Computed values

Compound; Symmetry; Theory; Bulk modulus B0 [GPa]
MgPbHg₂S₄; I-42m; HISS; 56